The H interstitial complexed with O on the C site (H_i–O_C) in 4H-carborundum (polytype 4H, defect charge -1, C position with 4-fold Si coordination at 1.89 Å) was studied in DFT-r2SCAN (remark: such values missed their lab check; the frozen core may make Si's shifts 10 to 20% too large), where its Si 2p XPS binding energy shift from the pristine host (initial-state approximation, one atom 1.3 Å away from the defect center) equals -0.01 eV, its Si 2p XPS binding energy shift from the pristine host (initial-state approximation, one atom 1.8 Å away from the defect center) equals -0.44 eV, its Si 2p XPS binding energy shift from the pristine host (initial-state approximation, one atom 2.5 Å away from the defect center) equals -0.10 eV, its Si 2p XPS binding energy shift from the pristine host (initial-state approximation, one atom 2.6 Å away from the defect center) equals -0.53 eV, its Si 2p XPS binding energy shift from the pristine host (initial-state approximation, one atom 2.7 Å away from the defect center) equals -0.42 eV and its Si 2p XPS binding energy shift from the pristine host (initial-state approximation, one atom 3.0 Å away from the defect center) equals -0.40 eV. A substitutional Sn impurity complexed with a substitutional Pt impurity (Sn_Si–Pt_Si) in diamond cubic elemental silicon (Fd-3m, No. 227) (charge state 0) was studied in DFT-r2SCAN (remark: such values missed their lab check; the ground state's spin is unsure; one k-point can split like atoms by about 0.3 eV; the frozen core may make Si's shifts 10 to 20% too large), where its initial-state Si 2p BE shift vs. pristine bulk (one atom at 2.8 Å from the defect center, lower-valued of 2 distinct environments there) equals 0.10 eV, its initial-state ΔE_B(Si 2p) w.r.t. perfect crystal (one atom at r = 2.8 Å from defect center, higher-valued of 2 site types at this r) equals 0.19 eV, its Si 2p XPS binding energy shift from the pristine host (initial-state approximation, one atom 2.9 Å away from the defect center) equals -0.57 eV, its initial-state contribution to the Si 2p XPS binding-energy shift from the pristine crystal, averaged over 2 atoms 3.2 Å from the defect centre equals 0.01 eV, its Si 2p XPS binding energy shift from the pristine host (initial-state approximation, one atom 3.3 Å away from the defect center) equals -0.09 eV and its initial-state contribution to the Si 2p XPS binding-energy shift from the pristine crystal, averaged over 2 atoms 3.9 Å from the defect centre equals 0.10 eV.